| crystal | system | functional | remark | infrared intensity per cell for polarization perpendicular to the surface [km/mol] |
|---|---|---|---|---|
| alpha-cristobalite SiO2 (101) surface carrying 4.9 × 10¹⁴ single silanols/cm² | band of the bend of OH bonded to Si (the lower in wavenumber of 2 such; one mode per cell) at the reacting site after the step Al-O-H* + Hf(NMe2)4 → Al-O-Hf(NMe2)3* + HNMe2 (earlier: AlMe3 monomer binds at O-H and loses Me as CH4, then H2O replaces the grafted group's Me with OH, releasing CH4 (twice)), 1.6 nm² per periodic cell | r²SCAN+rVV10 | not checked against measurements; the product may have lower forms | 13 |